First-principles data

1. single Mo atom adsorbed on monolayer 1T-SnS2, prior to any reaction with the substrate: rev-vdW-DF2 (remark: the same calculation in r2SCAN+rVV10 missed its lab check) Eb = E_slab + E_atom − E_slab+atom 5.65 eV
2. single Sn atom adsorbed on monolayer MoTe2, prior to any reaction with the substrate: r2SCAN+rVV10 (remark: this method missed its lab check) Eb = E_slab + E_atom − E_slab+atom 1.20 eV
3. single indium adatom on a bare TaC(100) surface, prior to any reaction with the substrate: r2SCAN+rVV10 (remark: this method missed its lab check) Eb = E_slab + E_atom − E_slab+atom 2.47 eV
4. single Nb adatom on a free monolayer of MoS2, with one top S in 16 missing, prior to any reaction with the substrate: HSE06+D3(BJ)//r2SCAN+rVV10 (remark: the same calculation in r2SCAN+rVV10 missed its lab check) Eb = E_slab + E_atom − E_slab+atom 6.06 eV
5. single magnesium adatom on a bare AlN(10-10) surface, prior to any reaction with the substrate: rev-vdW-DF2 (remark: the same calculation in r2SCAN+rVV10 missed its lab check) Eb = E_slab + E_atom − E_slab+atom 1.32 eV
6. a single In adatom on bare TiC(100), unreacted with the surface: DFT-PBEsol (remark: the same calculation in r2SCAN+rVV10 missed its lab check) Eb = E_slab + E_atom − E_slab+atom 2.28 eV
7. single Mn adatom on bare CoSi2(111), ending in a Si-Co-Si trilayer, prior to any reaction with the substrate: RPBE (remark: the same calculation in r2SCAN+rVV10 missed its lab check) Eb = E_slab + E_atom − E_slab+atom 3.93 eV
8. a single Zn adatom on α-cristobalite SiO2(101) with 4.9 F per nm², unreacted with the surface: rev-vdW-DF2 (remark: the same calculation in r2SCAN+rVV10 missed its lab check) Eb = E_slab + E_atom − E_slab+atom 0.11 eV
9. single Zn adatom on bare rutile TiO2(110), prior to any reaction with the substrate: rev-vdW-DF2 (remark: the same calculation in r2SCAN+rVV10 missed its lab check; depends on the slab's thickness) Eb = E_slab + E_atom − E_slab+atom 0.29 eV
10. single bismuth adatom on a bare RuAl(110) surface, prior to any reaction with the substrate: RPBE (remark: the same calculation in r2SCAN+rVV10 missed its lab check) Eb = E_slab + E_atom − E_slab+atom 3.22 eV
11. lone Bi ad-atom on Rh(111), prior to any reaction with the substrate: DFT-PBEsol (remark: the same calculation in r2SCAN+rVV10 missed its lab check) Eb = E_slab + E_atom − E_slab+atom 4.65 eV